Computed values

We ran PBEsol on monoclinic PdPtSe4 (P2_1/c, #14) and found that its enthalpy of formation is -0.3 eV atom⁻¹. When tetragonal NbAu4 (I4/m, #87) is calculated with HSE06 (remark: doubtful: it includes the strain energy of another functional's geometry), the enthalpy of formation is 0.0 eV atom⁻¹. When orthorhombic ordered Ta0.75Nb0.25Pd2 (Immm, #71) is calculated with r²SCAN, the enthalpy of formation is -0.4 eV atom⁻¹. When cubic Rb2NbI6 (Fm-3m, #225) is calculated with r2SCAN+rVV10 (remark: doubtful: it includes the strain energy of another functional's geometry), the enthalpy of formation is -1.3 eV atom⁻¹. We ran r²SCAN on tetragonal BaMg2PtAu (I4mm, #107) and found that its enthalpy of formation is -0.7 eV atom⁻¹. When rhombohedral NiGeO3 (R-3, #148) is calculated with r²SCAN, the enthalpy of formation is -1.6 eV atom⁻¹. When MnFeCo5 (P2/m) is calculated with r²SCAN (remark: doubtful), the enthalpy of formation is 0.0 eV atom⁻¹. We ran PET-MAD-S 1.6 (machine-learned potential) on rhombohedral Sr2La2MgIn3 (R3m, #160) and found that its enthalpy of formation is -0.5 eV atom⁻¹. When monoclinic ordered CdSiP0.5As1.5 (C2, #5) is calculated with vdW-DF3-opt2, the enthalpy of formation is -0.1 eV atom⁻¹. We ran PBEsol on cubic TaMnRuGa (F-43m, #216) and found that its enthalpy of formation is -0.3 eV atom⁻¹. When tetragonal Mg2Pd3Zn (P4/mmm, #123) is calculated with LDA (remark: doubtful: it includes the strain energy of another functional's geometry), the enthalpy of formation is -0.7 eV atom⁻¹. When Hf2Mo2C3Si (P3m1) is calculated with r²SCAN, the enthalpy of formation is -0.5 eV atom⁻¹. We ran PET-OMAD-S (machine-learned potential) on monoclinic Au4Ag2LiCd2 (Cm, #8) and found that its enthalpy of formation is -0.2 eV atom⁻¹. We ran PET-OMat-S (machine-learned potential) on monoclinic VSn2TaTe5Se3 (Pm, #6) (remark: doubtful: it includes the strain energy of another functional's geometry) and found that its enthalpy of formation is -0.3 eV atom⁻¹. We ran MACE-MPA-0+D3(BJ) (machine-learned potential) on Ba3SrHf2Se8 (Pm) and found that its enthalpy of formation is -1.7 eV atom⁻¹. We ran r²SCAN on TaWMo2 (P4/mmm) and found that its enthalpy of formation is -0.1 eV atom⁻¹.